Simulation summary

Within r2SCAN meta-GGA, slip by [0001] on (11-20) in CoSn (P6/mmm) (between atomic planes 1.31 Å apart) (remark: not checked against measurements; an electronic state is unsure) is found to have a theoretical shear strength from the maximum slope of the γ-surface slip path, with relaxation only perpendicular to the slip plane of 19.03 GPa.